* hydroxylated (001) face of anatase-phase TiO2 bearing 4.7 terminal OH groups per square nanometer, surface Ti atom (bonded to 6 O; 1.4 Å below the adsorbate-free surface's top heavy atom) beside reacted XeF2 (split into Xe (with no bond to the surface) and 2 × F (on Ti)), θ = 0.78 nm⁻²: r2SCAN ΔSCF on r2SCAN+rVV10 geometries (remark: its lab check passed, but had no case like this; the real surface's full reconstruction is left out; other products may be lower; less sure for a transition metal in a compound) core-level Ti 2p3/2 binding-energy shift (relative to the substrate's own line) -0.26 eV, initial-state part of the Ti 2p3/2 shift (relative to the substrate's own line) -0.60 eV, final-state (screening) part of the Ti 2p3/2 shift (relative to the substrate's own line) 0.34 eV
* clean TiN(100) surface, surface Ti atom (bonded to 5 N, and to O of the adsorbate; 0.1 Å below the adsorbate-free surface's top heavy atom; one of 4 alike) beside the adsorbed product of the step W(CO)6 → W(CO)5* + CO*, θ = 0.86 nm⁻²: RPBE ΔSCF on r2SCAN+rVV10 geometries (remark: its lab check passed, but had no case like this; the program warned about the relaxation's electronic state; the product may have lower forms) core-level Ti 2p3/2 binding-energy shift (relative to the substrate's own line) 0.19 eV